First-principles data

compound; case; functional; remark; bond-stretching force constant k between Mg and its nearest Ge neighbor [eV/Å²]; bond-stretching force constant between magnesium and each of its 2nd to 4th closest germanium atoms [eV/Å²]
zinc-blende Ge0.5Si0.5; magnesium incorporated on the silicon sublattice (Mg_{Si}), ordered configuration, charge state 0, spin S = 2/2; DFT-r2SCAN; "rough, as its electronic state depends on the k-points; sensitive to a small gap between the defect's levels"; 6.4; 3.8